Computed values

With PBEsol's bands and phonons, by Fröhlich's formula, we obtain for Al3PS3 (space group Pc) a Fröhlich coupling α of the more strongly coupled carrier of 1.2. Calculations on hexagonal KBaAs (space group P6_3/mmc) with PBEsol's bands and phonons, by Fröhlich's formula yield a Fröhlich coupling α of the more strongly coupled carrier of 1.2.